r²SCAN+rVV10 predicts that dilanthanum triselenide [P2$_{1}$/m] has a 1D u$_{rms}$(La) at 298 K of 0.093 angstrom and a 1D u$_{rms}$(Se) at 298 K of 0.099 angstrom.
r²SCAN+U gives KNiGa2(PO4)3·2H2O [C2/c, #15] a 1D u$_{rms}$(K) at 298 K of 0.221 angstrom, a 1D u$_{rms}$(Ni) at 298 K of 0.086 angstrom, a 1D u$_{rms}$(Ga) at 298 K of 0.073 angstrom, a 1D u$_{rms}$(H) at 298 K of 0.172 angstrom, a 1D u$_{rms}$(P) at 298 K of 0.076 angstrom and a 1D u$_{rms}$(O) at 298 K of 0.104 angstrom.
r²SCAN+rVV10 gives Ba$_{2}$Bi$_{3}$ [Immm] a 1D u$_{rms}$(Ba) at 298 K of 0.133 angstrom and a 1D u$_{rms}$(Bi) at 298 K of 0.145 angstrom.
r²SCAN+U gives BiCrO$_{6}$Te [P$\bar{3}$1c] a 1D u$_{rms}$(Bi) at 298 K of 0.076 angstrom, a 1D u$_{rms}$(Cr) at 298 K of 0.062 angstrom, a 1D u$_{rms}$(Te) at 298 K of 0.057 angstrom and a 1D u$_{rms}$(O) at 298 K of 0.082 angstrom.
r2SCAN gives B$_{2}$Na$_{2}$O$_{7}$Y$_{2}$ [P2$_{1}$/c] a 1D u$_{rms}$(Na) at 298 K of 0.121 angstrom, a 1D u$_{rms}$(Y) at 298 K of 0.067 angstrom, a 1D u$_{rms}$(B) at 298 K of 0.076 angstrom and a 1D u$_{rms}$(O) at 298 K of 0.091 angstrom.
r²SCAN+rVV10 gives PdSnSe3 [C2/m] a 1D u$_{rms}$(Pd) at 298 K of 0.113 angstrom, a 1D u$_{rms}$(Sn) at 298 K of 0.125 angstrom and a 1D u$_{rms}$(Se) at 298 K of 0.127 angstrom.
r2SCAN predicts that gamma-manganous sulfide [P6$_{3}$mc] has a 1D u$_{rms}$(Mn) at 298 K of 0.131 angstrom and a 1D u$_{rms}$(S) at 298 K of 0.124 angstrom.
r2SCAN gives GeO$_{5}$SrZr [C2/c] a 1D u$_{rms}$(Sr) at 298 K of 0.122 angstrom, a 1D u$_{rms}$(Zr) at 298 K of 0.069 angstrom, a 1D u$_{rms}$(Ge) at 298 K of 0.067 angstrom and a 1D u$_{rms}$(O) at 298 K of 0.094 angstrom.
r2SCAN predicts that Bi$_{2}$O$_{5}$Sr$_{2}$ [Pnma] has a 1D u$_{rms}$(Sr) at 298 K of 0.092 angstrom, a 1D u$_{rms}$(Bi) at 298 K of 0.092 angstrom and a 1D u$_{rms}$(O) at 298 K of 0.113 angstrom.
r2SCAN gives C36 HfZn$_{2}$ a 1D u$_{rms}$(Hf) at 298 K of 0.068 angstrom and a 1D u$_{rms}$(Zn) at 298 K of 0.080 angstrom.
r²SCAN+rVV10 predicts that 3R-zirconium(II) chloride has a 1D u$_{rms}$(Zr) at 298 K of 0.077 angstrom and a 1D u$_{rms}$(Cl) at 298 K of 0.091 angstrom.
r2SCAN predicts that DyIrSi [Pnma] has a 1D u$_{rms}$(Dy) at 298 K of 0.070 angstrom, a 1D u$_{rms}$(Ir) at 298 K of 0.066 angstrom and a 1D u$_{rms}$(Si) at 298 K of 0.073 angstrom.
r²SCAN+rVV10 predicts that LaAg3Se3 [R-3] has a 1D u$_{rms}$(Ag) at 298 K of 0.152 angstrom, a 1D u$_{rms}$(La) at 298 K of 0.104 angstrom and a 1D u$_{rms}$(Se) at 298 K of 0.115 angstrom.
r2SCAN gives AgAlF$_{6}$Zn [P$\bar{3}$1c] a 1D u$_{rms}$(Ag) at 298 K of 0.128 angstrom, a 1D u$_{rms}$(Zn) at 298 K of 0.117 angstrom, a 1D u$_{rms}$(Al) at 298 K of 0.107 angstrom and a 1D u$_{rms}$(F) at 298 K of 0.134 angstrom.
r2SCAN gives GeNbNi [Pnma] a 1D u$_{rms}$(Nb) at 298 K of 0.065 angstrom, a 1D u$_{rms}$(Ni) at 298 K of 0.077 angstrom and a 1D u$_{rms}$(Ge) at 298 K of 0.069 angstrom.
r2SCAN predicts that AlMgNbOs [F$\bar{4}$3m] has a 1D u$_{rms}$(Mg) at 298 K of 0.078 angstrom, a 1D u$_{rms}$(Nb) at 298 K of 0.057 angstrom, a 1D u$_{rms}$(Os) at 298 K of 0.058 angstrom and a 1D u$_{rms}$(Al) at 298 K of 0.071 angstrom.
r2SCAN gives Ba$_{3}$NaO$_{6}$Sb [R$\bar{3}$c] a 1D u$_{rms}$(Na) at 298 K of 0.104 angstrom, a 1D u$_{rms}$(Ba) at 298 K of 0.083 angstrom, a 1D u$_{rms}$(Sb) at 298 K of 0.062 angstrom and a 1D u$_{rms}$(O) at 298 K of 0.092 angstrom.
r²SCAN+U predicts that wolframite nickel tungsten oxide has a 1D u$_{rms}$(Ni) at 298 K of 0.067 angstrom, a 1D u$_{rms}$(W) at 298 K of 0.056 angstrom and a 1D u$_{rms}$(O) at 298 K of 0.073 angstrom.
r2SCAN gives BiSnSbO6 [P-31c] a 1D u$_{rms}$(Bi) at 298 K of 0.078 angstrom, a 1D u$_{rms}$(Sn) at 298 K of 0.065 angstrom, a 1D u$_{rms}$(Sb) at 298 K of 0.061 angstrom and a 1D u$_{rms}$(O) at 298 K of 0.084 angstrom.
r²SCAN+rVV10 predicts that CuBe2GaTe4 [I-42m] has a 1D u$_{rms}$(Cu) at 298 K of 0.111 angstrom, a 1D u$_{rms}$(Be) at 298 K of 0.108 angstrom, a 1D u$_{rms}$(Ga) at 298 K of 0.097 angstrom and a 1D u$_{rms}$(Te) at 298 K of 0.090 angstrom.
r2SCAN gives ErNaS$_{2}$ [R$\bar{3}$m] a 1D u$_{rms}$(Na) at 298 K of 0.128 angstrom, a 1D u$_{rms}$(Er) at 298 K of 0.083 angstrom and a 1D u$_{rms}$(S) at 298 K of 0.087 angstrom.
r²SCAN+U gives CrF$_{6}$In [R$\bar{3}$] a 1D u$_{rms}$(In) at 298 K of 0.081 angstrom, a 1D u$_{rms}$(Cr) at 298 K of 0.077 angstrom and a 1D u$_{rms}$(F) at 298 K of 0.111 angstrom.
r²SCAN+rVV10 gives rhombohedral Sb2Se3 [R-3m] a 1D u$_{rms}$(Sb) at 298 K of 0.128 angstrom and a 1D u$_{rms}$(Se) at 298 K of 0.113 angstrom.
r²SCAN+U gives CaV2O4 [P21/c] a 1D u$_{rms}$(Ca) at 298 K of 0.069 angstrom, a 1D u$_{rms}$(V) at 298 K of 0.057 angstrom and a 1D u$_{rms}$(O) at 298 K of 0.068 angstrom.